Computed values

Q: What does r2SCAN+rVV10 give for HfGeTe3 (Pnma)?
A: The E_f is -0.58 eV atom⁻¹.

Task: estimate the r2SCAN+rVV10 result for TiTeSe (P21/m).
Answer: E_f -1.06 eV atom⁻¹

Q: What does r²SCAN give for hexagonal InKS2 (#194)?
A: The E_f is -1.13 eV atom⁻¹.

Task: estimate the r²SCAN result for monoclinic Sn5Pd5Nd3 (#12).
Answer: E_f -0.84 eV atom⁻¹

Task: estimate the r2SCAN+rVV10 result for Sc5S7 (C2/m).
Answer: E_f -2.19 eV atom⁻¹

Task: estimate the r2SCAN+rVV10 result for trigonal ordered Mg0.5Cd0.5Se0.5S0.5 (#156).
Answer: E_f -1.15 eV atom⁻¹

Task: estimate the r²SCAN result for cubic Ti3MgC (#221) (nonmagnetic calculation).
Answer: E_f -0.39 eV atom⁻¹

Q: What does r²SCAN give for monoclinic CoTeO4 (#14)?
A: The E_f is -1.14 eV atom⁻¹.

Task: estimate the r2SCANh result for triclinic InBi6La17O36 (#1).
Answer: E_f -2.97 eV atom⁻¹

Q: What does HSE06 give for Zn2InPN4 (Pc)?
A: The E_f is -0.35 eV atom⁻¹.

Q: What does r²SCAN give for monoclinic K3BP2 (#15)?
A: The E_f is -0.55 eV atom⁻¹.

Task: estimate the HSE06 result for orthorhombic Mg2AsN3 (#36).
Answer: E_f -0.54 eV atom⁻¹